First-principles data

r²SCAN+rVV10 gives AmFrTe2 (R-3m, rhombohedral) an interband ε2 (3 eV) of 4.2 and an interband ε2 (5 eV) of 5.6.

r2SCAN meta-GGA gives Nb4Re (R-3m) an interband ε2 (3 eV) of 21 and an interband ε2 (5 eV) of 21.

r2SCAN meta-GGA gives LuNi (Pnma, orthorhombic) an interband ε2 (0.5 eV) of 46, an interband ε2 (0.75 eV) of 57, an interband ε2 (1 eV) of 34, an interband ε2 (1.25 eV) of 33, an interband ε2 (1.5 eV) of 28 and an interband ε2 (2 eV) of 20.

r2SCAN meta-GGA gives La3Pd7As4 (C2/m) an interband ε2 (0.5 eV) of 41, an interband ε2 (0.75 eV) of 27, an interband ε2 (1 eV) of 25, an interband ε2 (1.25 eV) of 21, an interband ε2 (1.5 eV) of 17 and an interband ε2 (2 eV) of 17.

r2SCAN meta-GGA gives GaNb2 (I4/mcm, tetragonal) an interband ε2 (3 eV) of 16 and an interband ε2 (5 eV) of 12.

r2SCAN meta-GGA gives Cu2In5Sr (Immm, orthorhombic) an interband ε2 (0.5 eV) of 47, an interband ε2 (0.75 eV) of 53, an interband ε2 (1 eV) of 43, an interband ε2 (1.25 eV) of 53, an interband ε2 (1.5 eV) of 45 and an interband ε2 (2 eV) of 29.

r2SCAN meta-GGA gives Ag4LaY (Cmmm, orthorhombic) an interband ε2 (3 eV) of 7.1 and an interband ε2 (5 eV) of 6.1.

r2SCAN meta-GGA predicts that Ni8Sc (I4/mmm, tetragonal) has an interband ε2 (3 eV) of 14 and an interband ε2 (5 eV) of 8.7.

r2SCAN meta-GGA predicts that Al9Cu2Sr3 (Immm, orthorhombic) has an interband ε2 (3 eV) of 15 and an interband ε2 (5 eV) of 4.4.

r2SCAN meta-GGA predicts that As2BaPd5 (Immm, orthorhombic) has an interband ε2 (3 eV) of 10 and an interband ε2 (5 eV) of 4.9.

r2SCAN meta-GGA gives Pd5SbTe (P4/mmm, tetragonal) an interband ε2 (0.5 eV) of 47, an interband ε2 (0.75 eV) of 33, an interband ε2 (1 eV) of 20, an interband ε2 (1.25 eV) of 17, an interband ε2 (1.5 eV) of 17 and an interband ε2 (2 eV) of 10.

r2SCAN meta-GGA gives BeCe2Ni3Si4 (P-4m2, tetragonal) an interband ε2 (0.5 eV) of 39, an interband ε2 (0.75 eV) of 31, an interband ε2 (1 eV) of 38, an interband ε2 (1.25 eV) of 39, an interband ε2 (1.5 eV) of 26 and an interband ε2 (2 eV) of 16.

r2SCAN meta-GGA gives Sr2Mg6RhIr (Fm-3m) an interband ε2 (0.5 eV) of 7.8, an interband ε2 (0.75 eV) of 10, an interband ε2 (1 eV) of 4.5, an interband ε2 (1.25 eV) of 3.5, an interband ε2 (1.5 eV) of 4.2 and an interband ε2 (2 eV) of 12.

r2SCAN meta-GGA predicts that Al3Au2Ga (P-4m2, tetragonal) has an interband ε2 (0.5 eV) of 34, an interband ε2 (0.75 eV) of 11, an interband ε2 (1 eV) of 5.4, an interband ε2 (1.25 eV) of 3.4, an interband ε2 (1.5 eV) of 3.1 and an interband ε2 (2 eV) of 4.0.

r2SCAN meta-GGA predicts that RuTa2Ti (I4/mmm, tetragonal) has an interband ε2 (0.5 eV) of 64, an interband ε2 (0.75 eV) of 39, an interband ε2 (1 eV) of 30, an interband ε2 (1.25 eV) of 30, an interband ε2 (1.5 eV) of 27 and an interband ε2 (2 eV) of 23.

r2SCAN meta-GGA predicts that L12 CuNi3 has an interband ε2 (0.5 eV) of 65, an interband ε2 (0.75 eV) of 56, an interband ε2 (1 eV) of 35, an interband ε2 (1.25 eV) of 26, an interband ε2 (1.5 eV) of 21 and an interband ε2 (2 eV) of 15.

r²SCAN+rVV10 predicts that Sb4Se3 (R-3m) has an interband ε2 (3 eV) of 24 and an interband ε2 (5 eV) of 4.6.

r2SCAN meta-GGA predicts that Pd6TeZr (P4/mmm, tetragonal) has an interband ε2 (3 eV) of 15 and an interband ε2 (5 eV) of 9.0.

r2SCAN meta-GGA predicts that Fe3RhZr2 (P63/mmc, hexagonal) has an interband ε2 (3 eV) of 18 and an interband ε2 (5 eV) of 9.1.

r2SCAN meta-GGA gives BiGaMg2 (P4/mmm, tetragonal) an interband ε2 (3 eV) of 11 and an interband ε2 (5 eV) of 3.4.

r2SCAN meta-GGA predicts that Mg7Sn5 (C2/m) has an interband ε2 (0.5 eV) of 26, an interband ε2 (0.75 eV) of 15, an interband ε2 (1 eV) of 17, an interband ε2 (1.25 eV) of 10, an interband ε2 (1.5 eV) of 8.6 and an interband ε2 (2 eV) of 19.

r2SCAN meta-GGA gives LaPtZn2 (Cmcm, orthorhombic) an interband ε2 (0.5 eV) of 66, an interband ε2 (0.75 eV) of 36, an interband ε2 (1 eV) of 29, an interband ε2 (1.25 eV) of 22, an interband ε2 (1.5 eV) of 19 and an interband ε2 (2 eV) of 22.

r2SCAN meta-GGA gives YbNi2B2C (I4/mmm) an interband ε2 (3 eV) of 12 and an interband ε2 (5 eV) of 4.9.

r2SCAN meta-GGA predicts that Sr3Zn11 (Immm, orthorhombic) has an interband ε2 (3 eV) of 8.9 and an interband ε2 (5 eV) of 3.8.